Computed values

At the transition-state theory on HSE06-D3(BJ)//r2SCAN+rVV10 level, tetrakis(dimethylamido)hafnium adsorbed on a full inhibitor layer of trimethoxy(propyl)silane (bound by Si(nPr)(OMe)3 + H* → SiC5H13O2* + CH4O; 2.3 per nm²) on hydroxylated m-ZrO2(-111) with 4.5 bridging OH/nm² (1.33 nm² cell, gas at 10 Pa) (remark: not checked against measurements; with estimated vibrations) shows a log10 of the equilibrium fractional coverage by the intact molecule, ignoring reactions (250 °C) of -8.8.
At the transition-state theory on rev-vdW-DF2//r2SCAN+rVV10 level, (1-ethyl-1,4-cyclohexadiene)(ethylbenzene)ruthenium adsorbed on a full inhibitor layer of (dimethylamino)trimethylsilane (bound by SiMe3(NMe2) + H* → SiC3H9* + C2H7N; 0.7 per nm²) on methylated amorphous SiO2 with 2.8 × 10¹⁴ Si-CH3/cm² and 1.4 × 10¹⁴ OH/cm² (SiOCH model) (1.45 nm² cell, gas at 10 Pa) (remark: not checked against measurements; crowded by its periodic images; one patch of a glass that a learned potential made; the slab may have a lower form; with estimated vibrations) shows a log10 of the equilibrium fractional coverage by the intact molecule, ignoring reactions (250 °C) of -8.7.
According to transition-state theory on r2SCAN+rVV10, H2 adsorbed on β-Si3N4(0001) with 6.0 OH and 6.0 NH per nm², carrying the product of Ru(dmbd)(CO)3 → Ru(dmbd)(CO)2* + CO (1.50 nm² cell, gas at 10 Pa) (remark: not checked against measurements; the slab has a lower form) has a log10 of the equilibrium fractional coverage by the intact molecule, ignoring reactions (250 °C) of -7.7.
According to transition-state theory on HSE06-D3(BJ)//r2SCAN+rVV10, BCl3 adsorbed on Si(110) at 1 ML H coverage (one H on every top-layer Si) (1.25 nm² cell, gas at 10 Pa) (remark: not checked against measurements) has a log10 of the equilibrium fractional coverage by the intact molecule, ignoring reactions (250 °C) of -8.6.
According to transition-state theory on rev-vdW-DF2//r2SCAN+rVV10, H2 adsorbed on a full inhibitor layer of acetic acid (bound by AcOH → C2H3O2* + ½ H2; 6.7 per nm²) on clean Cu(111) surface (1.48 nm² cell, gas at 10 Pa) (remark: r2SCAN+rVV10 missed its lab check on layers' densities and losses) has a log10 of the equilibrium fractional coverage by the intact molecule, ignoring reactions (250 °C) of -9.7.
At the transition-state theory on optB88-vdW//r2SCAN+rVV10 level, bis(ethylcyclopentadienyl)ruthenium adsorbed on a full inhibitor layer of methanethiol (bound by MeSH → CH3S* + ½ H2; 6.3 per nm²) on clean Ru(0001) surface (1.57 nm² cell, gas at 10 Pa) (remark: not checked against measurements; with estimated vibrations) shows a log10 of the equilibrium fractional coverage by the intact molecule, ignoring reactions (250 °C) of -8.6.
According to transition-state theory on r2SCAN+rVV10, TaCl5 adsorbed on a full inhibitor layer of butanethiol (bound by BuSH → C4H9S* + ½ H2; 5.9 per nm²) on clean Mo(110) surface (1.54 nm² cell, gas at 10 Pa) (remark: not checked against measurements; with estimated vibrations) has a log10 of the equilibrium fractional coverage by the intact molecule, ignoring reactions (400 °C) of -7.8.
At the transition-state theory on rev-vdW-DF2//r2SCAN+rVV10 level, bis(ethylbenzene)molybdenum adsorbed on a full inhibitor layer of acetylacetone (enol) (bound by Hacac + OH* → C5H7O2* + H2O; 3.6 per nm²) on a-Al2O3 with a surface OH coverage of 7.2 per nm² (1.11 nm² cell, gas at 10 Pa) (remark: not checked against measurements; crowded by its periodic images; one patch of a glass that a learned potential made; the slab has a lower form; with estimated vibrations) shows a log10 of the equilibrium fractional coverage by the intact molecule, ignoring reactions (250 °C) of -8.0.
At the transition-state theory on rev-vdW-DF2//r2SCAN+rVV10 level, HfCl4 adsorbed on a full inhibitor layer of (dimethylamino)trimethylsilane (bound by SiMe3(NMe2) → SiC5H14N* + ½ H2; 2.0 per nm²), less one molecule per cell, on bare W(110) (1.48 nm² cell, gas at 10 Pa) (remark: not checked against measurements; with estimated vibrations) shows a log10 of the equilibrium fractional coverage by the intact molecule, ignoring reactions (250 °C) of 0.0.
At the transition-state theory on optB88-vdW//r2SCAN+rVV10 level, HfCl4 adsorbed on a full inhibitor layer of (dimethylamino)trimethylsilane (bound by SiMe3(NMe2) → SiC5H14N* + ½ H2; 2.0 per nm²) on clean Co(0001) surface (1.47 nm² cell, gas at 10 Pa) (remark: not checked against measurements; it binds more strongly between the inhibitors; with estimated vibrations) shows a log10 of the equilibrium fractional coverage by the intact molecule, ignoring reactions (250 °C) of -5.9.
At the transition-state theory on optB88-vdW//r2SCAN+rVV10 level, RuO4 adsorbed on amorphous Si2N2O with 1.7 NH2, 3.4 OH and 3.4 NH per nm² (1.18 nm² cell, gas at 10 Pa) (remark: not checked against measurements; an electron probably moves on adsorption; one patch of a glass that a learned potential made; the slab has a lower form) shows a log10 of the equilibrium fractional coverage by the intact molecule, ignoring reactions (250 °C) of -6.6.
At the transition-state theory on r2SCAN+rVV10 level, GeH4 adsorbed on Ge(100) (2×1) reconstructed surface with every dimer atom capped by one H (1.28 nm² cell, gas at 10 Pa) (remark: not checked against measurements) shows a log10 of the equilibrium fractional coverage by the intact molecule, ignoring reactions (250 °C) of -8.6.
At the transition-state theory on rev-vdW-DF2//r2SCAN+rVV10 level, HfCl4 adsorbed on a full inhibitor layer of ethanethiol (bound by EtSH + OH* → C2H5S* + H2O; 3.3 per nm²) on amorphous HfO2 with 6.7 OH per nm² (1.19 nm² cell, gas at 10 Pa) (remark: not checked against measurements; one patch of a glass that a learned potential made; with estimated vibrations) shows a log10 of the equilibrium fractional coverage by the intact molecule, ignoring reactions (250 °C) of -3.2.
At the transition-state theory on r2SCAN+rVV10 level, MoO2Cl2 adsorbed on amorphous MoO3, OH coverage 4.1 nm⁻² (native MoOx model) (1.46 nm² cell, gas at 10 Pa) (remark: not checked against measurements; one patch of a glass that a learned potential made) shows a log10 of the equilibrium fractional coverage by the intact molecule, ignoring reactions (250 °C) of -5.4.
At the transition-state theory on optB88-vdW//r2SCAN+rVV10 level, bis(ethylcyclopentadienyl)ruthenium adsorbed on a full inhibitor layer of acetylacetone (enol) (bound by Hacac → C5H7O2* + ½ H2; 3.4 per nm²) on bare TiN(100) slab (1.78 nm² cell, gas at 10 Pa) (remark: not checked against measurements; its electronic state is in doubt; with estimated vibrations) shows a log10 of the equilibrium fractional coverage by the intact molecule, ignoring reactions (250 °C) of -7.7.